First-principles data

According to r2SCAN, Ca5Pt3 (space group No. 193) has a DOS at the Fermi level of 0.27 per eV per atom.